| Formula | Space group | System | Method | Surface energy relative to the bulk and H2 molecules [J/m²] |
|---|---|---|---|---|
| ordered Sn₀.₂₅Si₀.₇₅ | No. 12 | (110) slab, 3.9 Å slab, dangling bonds saturated with H | r2SCAN meta-GGA | 0.281 |